Calculated properties

Ca4Re7O28 in C2/c by r²SCAN → calculated density 5.57 g/cm^3, formation energy with respect to competing phases 25 meV atom⁻¹, cohesion energy 5.77 eV atom⁻¹, DOS at the Fermi level 0.10 per eV per atom
TmRhGa in Pnma, No. 62 by r²SCAN → calculated density 10.44 g/cm^3, formation energy with respect to competing phases -52 meV atom⁻¹, DOS at the Fermi level 0.52 per eV per atom
ordered Cd₀.₅Zn₀.₅Se₀.₅S₀.₅ in P3m1, No. 156 by r²SCAN → calculated density 4.99 g/cm^3, formation energy with respect to competing phases 41 meV atom⁻¹, cohesion energy 2.84 eV atom⁻¹
Cs₂PtTe₂ in Cmmm, No. 65 by r²SCAN+rVV10 → calculated density 6.33 g/cm^3, cohesion energy 3.50 eV atom⁻¹
Ir₁₀Be₃Ga₇ in P4mm, No. 99 by r²SCAN → calculated density 15.60 g/cm^3, formation energy with respect to competing phases -3 meV atom⁻¹, cohesion energy 5.64 eV atom⁻¹, DOS at the Fermi level 0.13 per eV per atom
tetragonal perovskite TiSnO3 in P4mm by r²SCAN → calculated density 5.37 g/cm^3, cohesion energy 5.76 eV atom⁻¹
RbHfAsS in Pmmn by r²SCAN → calculated density 5.02 g/cm^3, cohesion energy 4.56 eV atom⁻¹, DOS at the Fermi level 0.005 per eV per atom
ordered MgGe₀.₅Si₀.₅N₂ in Pc, No. 7 by r²SCAN → calculated density 3.82 g/cm^3, formation energy with respect to competing phases 3 meV atom⁻¹, cohesion energy 4.93 eV atom⁻¹
Lu₃Pd in Pnma, No. 62 by r²SCAN+rVV10 → calculated density 10.52 g/cm^3, formation energy with respect to competing phases 14 meV atom⁻¹, cohesion energy 5.03 eV atom⁻¹, DOS at the Fermi level 0.94 per eV per atom
TiW₄C₅ in R3̄m, No. 166 by r²SCAN → calculated density 13.60 g/cm^3, formation energy with respect to competing phases 4 meV atom⁻¹, cohesion energy 7.81 eV atom⁻¹, DOS at the Fermi level 0.11 per eV per atom
Hf₃W₂(PO₄)₆ in R3, No. 146 by r²SCAN+U → calculated density 5.03 g/cm^3, formation energy with respect to competing phases 44 meV atom⁻¹
Ti₂AlB₆ in P6/mmm, No. 191 by r²SCAN → calculated density 4.07 g/cm^3, formation energy with respect to competing phases 41 meV atom⁻¹, cohesion energy 6.29 eV atom⁻¹, DOS at the Fermi level 0.16 per eV per atom